BaAg2HfSe3S (P1)
functional: DD-RSH-CAM
calculated band gap: 2.24 eV